{"compound": "Mn3B4", "space_group": "Immm", "system": "(100) surface, 5.8 Å film", "method": "HSE06", "net magnetic moment μ [μB per atom]": 1.31}
{"compound": "Pt2Cu", "system": "(0001) film, about 13 Å thick, with Ni for the outermost Pt", "method": "LDA", "remark": "doubtful", "net magnetic moment μ [μB per atom]": 0.21}